{"formula": "La2Zn6Ge3", "sg": "P-62m, hexagonal", "xc": "r2SCAN", "modulus of rigidity [GPa]": 57.3, "modulus of elasticity [GPa]": 140, "Poisson ratio (ν)": 0.22, "density [g cm⁻³]": 6.99, "K [GPa]": 82.1, "universal anisotropy factor A_U": 0.01}
{"formula": "LaMg5P4", "sg": "P-3m1, trigonal", "xc": "r2SCAN", "average QTAIM charge of La [e]": 1.51, "average QTAIM charge of Mg [e]": 1.62, "average QTAIM charge of P [e]": -2.40}